DFT results

## SnHfS4 in #12, under uniaxial strain of -2.4% in the [001] direction
PBE+D3(BJ) results
distance from Hf to its farthest first-shell neighbor: 2.563 angstrom
strain averaged over the two transverse directions: 0.637 %

## ordered Hf0.25Zr0.75O2 in #38, under uniaxial strain of +1% in the [100] direction
DFT-PBEsol results
distance from Hf to its farthest first-shell neighbor: 2.069 angstrom
strain averaged over the two transverse directions: -0.336 %

## polar orthorhombic HfO2 in #29
DFT-PBE results
distance from Hf to its farthest first-shell neighbor: 2.278 angstrom

## HfZrS4 in C2/m, +1% biaxial strain in the (100) plane
PBE+D3(BJ) results
distance from Hf to its farthest first-shell neighbor: 2.546 angstrom
strain perpendicular to the (100) plane: -0.406 %

## Ti5Hf2N7 in #71
DFT-PBEsol results
distance from Hf to its farthest first-shell neighbor: 2.239 angstrom

## Hf3TiSi8 in C222, +2% biaxial strain in the (001) plane
DFT-PBE results
distance from Hf to its farthest first-shell neighbor: 3.368 angstrom
strain perpendicular to the (001) plane: -0.659 %

## HfZrTi2O8 in Pmm2, at 5 GPa
DFT-PBEsol results
distance from Hf to its farthest first-shell neighbor: 2.010 angstrom
relative volume change: -2.585 %

## Ti7Hf2 in #38, under uniaxial strain of +1% in the [100] direction
DFT (LDA) results
distance from Hf to its farthest first-shell neighbor: 3.071 angstrom
strain averaged over the two transverse directions: -0.210 %